Calculated properties

1. RhAgCaH6 in F-43m, rhodium-site iridium (Ir_Rh), on 1 of 4 sublattice sites: PBEsol+DMFT maximum PM-phase persistent d-shell moment 0.000 μB, largest instantaneous d-electron local moment 1.063 μB
2. ordered LaPd2Ga0.5Al1.5 in C222, lanthanum-site potassium (K_La), on 1 of 6 sublattice sites: PBEsol (remark: doubtful: the cells may differ in a second way, such as a distortion that only some of them made, so their differences needn't come from the stated change) density of states within about 0.4 eV of the Fermi energy 0.642 states/eV per atom